Calculated properties

[r²SCAN ΔSCF on r²SCAN+rVV10 geometries] bare amorphous InGaZnO4, F atom (in ClF2; bonded to Cl) of reacted ClF3 (split into ClF2 (on In and O) and F (on Zn)), coverage 0.86 per nm² (remark: its lab check passed, but had no case like this; one small patch, and a learned potential made the glass; other products may be lower; less sure, as electrons probably drifted into a level that the hole pulls down): core-level F 1s binding energy (from the vacuum level of the adsorbate-free surface, calibrated to one measured line) = 692.18 eV
[r²SCAN ΔSCF on r²SCAN+rVV10 geometries] bare Ru(0001), F atom (in F5W; bonded to W, and to Ru of the surface; F-W 2.04 Å, F-surface Ru 2.27 Å; one of 2 alike) of the adsorbed product of the step WF6 → WF5* + F*, coverage 0.99 per nm² (remark: its lab check passed, but had no case like this; the product may have lower forms): core-level F 1s binding energy (from the Fermi level, calibrated to one measured line) = 683.62 eV
[PBEsol ΔSCF on HSE06 geometries] 4H-SiC slab with SiO₂-covered polar surfaces, added F atom (bonded to 1 Si at 1.57 Å; 3.3 Å into the amorphous SiO2 from the interface at the Si face (0001) of 4H-SiC) at an O dangling bond (backed by one Si) with F in place of the O (charge 0; 3.3 Å into the amorphous SiO2 from the interface at the Si face (0001) of 4H-SiC) in a stack (remark: atoms' shifts narrowly missed their lab check; one small model of the interface): core-level F 1s binding energy (from the valence band maximum of 4H-SiC, calibrated to one measured line) = 685.45 eV
[r²SCAN ΔSCF on r²SCAN+rVV10 geometries] amorphous SiO₂ with 4.1 Si-CH₃ groups/nm², F atom (bonded to Hf; F-Hf 1.90 Å; one of 2 alike) of intact adsorbed HfF4, at a coverage of 0.69/nm² (remark: its lab check passed, but had no case like this; one small patch, and a learned potential made the glass): core-level F 1s binding energy (from the vacuum level of the adsorbate-free surface, calibrated to one measured line) = 689.80 eV
[PBEsol ΔSCF on r²SCAN+rVV10 geometries] clean (0001)-oriented α-Al₂O₃ surface, F atom (in C5HF6O2; bonded to C; one of 6 alike) of reacted hexafluoroacetylacetone (enol) (split into C5HF6O2 (on Al) and H (on O)), at a coverage of 0.73/nm² (remark: its lab check passed, but had no case like this; other products may be lower): core-level F 1s binding energy (from the vacuum level of the adsorbate-free surface, calibrated to one measured line) = 693.72 eV
[r²SCAN ΔSCF on r²SCAN+rVV10 geometries] clean (001)-oriented C54 TiSi₂ surface, F atom (bonded to Ti of the surface; one of 3 alike) of reacted ClF3 (split into Cl (on Ti) and 3 × F (on Ti)), at a coverage of 0.64/nm² (remark: its lab check passed, but had no case like this; the thin slab distorts; the surface is metastable, as it has a lower form; other products may be lower): core-level F 1s binding energy (from the Fermi level, calibrated to one measured line) = 683.69 eV
[PBEsol ΔSCF on r²SCAN+rVV10 geometries] bare, unpassivated NiSi(010) (space group No. 62, Pnma setting, b shortest), F atom (bonded to C; one of 2 alike) of intact adsorbed CF2, at a coverage of 0.89/nm² (remark: its lab check passed, but had no case like this; the thin slab distorts; the surface is metastable, as it has a lower form; at best metastable, as a reacted form is lower; a bond of the surface opens): core-level F 1s binding energy (from the Fermi level, calibrated to one measured line) = 686.03 eV
[r²SCAN ΔSCF on r²SCAN+rVV10 geometries] monoclinic HfO₂(1̄11) fluorinated to 18.3 F atoms/nm², surface F atom (bonded to Hf, and to Hf of the adsorbate; 0.3 Å below the adsorbate-free surface's top heavy atom) beside intact adsorbed Hf(NMe2)4, at a coverage of 0.76/nm² (remark: its lab check passed, but had no case like this; the surface is metastable, as it has a lower form; a bond of the surface opens): core-level F 1s binding energy (from the vacuum level of the adsorbate-free surface, calibrated to one measured line) = 692.42 eV
[r²SCAN ΔSCF on r²SCAN+rVV10 geometries] pristine p(2×2)-reconstructed Si(100) with buckled dimers, F atom (bonded to Si; one of 2 alike) of intact adsorbed SiF2, at a coverage of 0.85/nm² (remark: its lab check passed, but had no case like this): core-level F 1s binding energy (from the vacuum level of the adsorbate-free surface, calibrated to one measured line) = 691.00 eV
[r²SCAN ΔSCF on r²SCAN+rVV10 geometries] uncovered (111) face of copper, F atom (bonded to C; F-C 1.35 Å; one of 2 alike) of intact adsorbed hexafluorobutadiene, at a coverage of 1.14/nm² (remark: its lab check passed, but had no case like this): core-level F 1s binding energy (from the Fermi level, calibrated to one measured line) = 686.64 eV
[r²SCAN ΔSCF on HSE06 geometries] nitrogen-containing SiO₂ on the (001) surface of silicon, added F atom (bonded to 1 Si at 1.62 Å; 1.0 Å into the Si from the interface) at a regular Si-Si bond with added F (charge -1; 1.2 Å into the Si from the interface) in a stack (remark: atoms' shifts narrowly missed their lab check; one small model of the interface; atoms move off their sites): core-level F 1s binding energy (from the valence band maximum of Si, calibrated to one measured line) = 684.90 eV
[PBEsol ΔSCF on r²SCAN+rVV10 geometries] bare Co(0001), F atom (bonded to 3 Co of the surface) of reacted MoF6 (split into F5Mo (on Co) and F (on Co)), coverage 1.19 per nm² (remark: its lab check passed, but had no case like this; other products may be lower): core-level F 1s binding energy (from the Fermi level, calibrated to one measured line) = 683.72 eV
[RPBE ΔSCF on r²SCAN+rVV10 geometries] (2×2)-O_fcc/Ir(111) at θ_O = 0.25, F atom (bonded to Ir of the surface) of reacted CF (split into CO (with O from the slab, on Ir) and F (on Ir)), at a coverage of 0.98/nm² (remark: its lab check passed, but had no case like this; other products may be lower): core-level F 1s binding energy (from the Fermi level, calibrated to one measured line) = 681.88 eV
[RPBE ΔSCF on r²SCAN+rVV10 geometries] bare W(110), F atom (in F5Mo; bonded to Mo) of the adsorbed product of the step MoF6 → MoF5* + F*, coverage 0.88 per nm² (remark: its lab check passed, but had no case like this; the product may have lower forms): core-level F 1s binding energy (from the Fermi level, calibrated to one measured line) = 682.65 eV
[PBEsol ΔSCF on r²SCAN+rVV10 geometries] clean (110) surface of RuAl, F atom (bonded to Ti, and to Al of the surface; one of 2 alike) of intact adsorbed TiF4, at a coverage of 1.00/nm² (remark: its lab check passed, but had no case like this): core-level F 1s binding energy (from the Fermi level, calibrated to one measured line) = 684.63 eV
[PBEsol ΔSCF on r²SCAN+rVV10 geometries] clean m-ZrO₂(1̄11), F atom (bonded to 3 Zr of the surface) of reacted F2 (split into 2 × F (on Zr)), at a coverage of 0.75/nm² (remark: its lab check passed, but had no case like this; other products may be lower): core-level F 1s binding energy (from the vacuum level of the adsorbate-free surface, calibrated to one measured line) = 690.30 eV